Calculated properties

breaking of the zinc–oxygen bond by aqueous HF2⁻ in the Zn(OH)(H2O)2–OIn(OH)2(H2O) cluster model of indium, gallium, zinc or tin oxide (for example IGZO or ITO), plus 3 explicit H2O, etchant conc. 1 M, route beginning with attachment of the incoming group to the metal
functional: LC-ωPBE-D3(BJ)/SMD//B3LYP-D4
remark: this method missed its lab check; the change with temperature is unreliable; the metal has fewer neighbors than in many solids, so may react far more easily than its film; the metal may hold too few waters; ωB97M-V's barriers on metals are below measured ones; forms with a further bridge, which can be much lower, were left out
log10 of the pseudo-first-order Eyring rate constant per bond in s⁻¹ at 80 °C and 1 mol/L etchant: 7.2

doubly H-occupied O vacancy in amorphous indium gallium zinc oxide (In:Ga:Zn = 5:1:6), site average
functional: HSE06 (relaxed in HSE06)
remark: a learned potential made the glass; not checked against measurements
ΔE per H for filling the vacancy from H2(g), q = 0 (empty) → 0 (filled), E_F = E_CBM (negative = favorable): 0.24 eV
ΔE per H for filling the vacancy from H2(g), q = +2 (empty) → 0 (filled), E_F = E_CBM (negative = favorable): 0.33 eV

CH3CH2CH2C(ads) → CH2CH2CH2C(ads) + H(ads) on the Ru(0001) surface
functional: RPBE//rev-vdW-DF2
remark: not checked against measurements
energy change of the surface reaction, each species adsorbed on its own: 0.10 eV

NO/IrSi(011), Si-terminated (axes b < a < c), A = 1.57 nm²
functional: r2SCAN+rVV10//rev-vdW-DF2
remark: not checked against measurements; the surface itself rearranges; lies above a mixture of thinner and denser layers in rev-vdW-DF2; may be too high, as it was run without spin
average adsorption energy per adsorbate at a coverage of 8.9 nm⁻² (negative if bound): -1.40 eV
average adsorption energy per adsorbate at a coverage of 9.5 nm⁻² (negative if bound): -1.32 eV

amorphous oxide with a metal composition of In:Ga:Zn = 2:1:1, H atom (of a hydroxyl; nearest O at 0.997 and 1.78 Å; its O has In at 2.10 Å (which has 5 O), In at 2.17 Å (5 O), In at 2.27 Å (6 O)) at interstitial H (charge +1; as a hydroxyl; nearest metals In at 2.4 Å, In at 2.5 Å, Ga at 2.6 Å, In at 2.8 Å and In at 3.0 Å)
functional: HSE06 on r2SCAN geometries
remark: such values missed their lab check, which had only other elements; a learned potential made the glass
²H NMR quadrupolar coupling parameter C_Q: 0.202 MHz
EFG asymmetry parameter η: 0.10

a-InGaZnO4 cooled at a rate of 270 × 10¹² K/s, In atom (bonded to 5 O and 1 H; to 5 O without the defect; 1.91 Å from the defect) at an O vacancy holding one H (charge -1; as H on metal; the missing O was bonded to 2 In and 2 Zn; nearest metals Zn at 1.9 Å, In at 2.0 Å, In at 2.5 Å, Zn at 2.8 Å and In at 3.5 Å)
functional: DFT-r2SCAN
remark: not checked against measurements; a learned potential made the glass; metals trap two of the electrons, and in HSE06 such forms are almost never as stable as charge +1; includes a lasting rearrangement of the glass; without the cell's charged background, about 0.2 eV higher per unit of positive charge; with the core hole its sign may differ
initial-state contribution to the In 1s binding energy shift from the average over In atoms in the defect-free film: 0.41 eV
initial-state indium 1s core-electron binding energy minus that of the same atom without the defect: 0.38 eV

SiH3(ads) → SiH2(ads) + H(ads) on the Ni(111) surface
functional: optB88-vdW//rev-vdW-DF2
remark: not checked against measurements
energy change of the surface reaction, each species adsorbed on its own: -0.28 eV

gas-phase reaction SnCl4(NH3) → SnCl4 + NH3
functional: ωB97M(2)//PBE0-D3(BJ)
remark: not checked against measurements
bond-breaking enthalpy at 298 K: 60.1 kJ mol⁻¹

short-circuited W(110)/Hf0.5Zr0.5O2(001)/W(110) capacitor with a polar Pca2_1 film, 8 cation planes thick, ordered alloy, bcc W strained to fit the film, abrupt single-domain model, polarization counted from cubic fluorite, with 1 O removed for each outermost cation at its top interface, polarized toward the top interface
functional: PBEsol on r2SCAN+rVV10 geometries
remark: not checked against measurements; includes any change in the interface's reconstruction
energy relative to the stoichiometric interface (O2 reference at 0 K, uncorrected): 4.60 eV per O removed

free-standing (100) slab of polar orthorhombic (Pca21) ZrO2 with 6 cation layers, P ∥ c, 1 × (O → 2 F) per face, 26 Å² cell
functional: r2SCAN+rVV10
remark: not checked against measurements
surface formation energy (mean of both faces, relative to the crystal and free HF and H2O at 0 K): 0.07 J/m2
E_form referenced to monoclinic P21/c bulk and free molecular HF and H2O at 0 K: 53.4 meV per cation
parent-crystal ΔE vs. bulk monoclinic (P21/c): 34.8 meV per cation
E_sub per substitution of 2 F for one O on the pristine slab, using HF and producing H2O (negative when energetically favoured): -2.725 eV
magnitude of the vacuum-level step across the film: 0.00 eV
IP − IP_bare (each from the bulk valence band edge and averaged over both faces): 0.41 eV

reaction N2H4* → 2 NH2* on Mo/N-terminated β-Mo2N(001)
functional: optB88-vdW//rev-vdW-DF2
remark: not checked against measurements
energy change of the surface reaction, each species adsorbed on its own: -2.28 eV

oxidative addition reaction RuCl2(CO)2 + Si2H6 → Ru(SiH3)2Cl2(CO)2 in the gas phase
functional: ωB97M-V//ωB97X-D3(BJ)
remark: this method missed its lab check on activation energies
ΔH‡ (298 K, triplet path, vs. separated reactants): 46.4 kJ mol⁻¹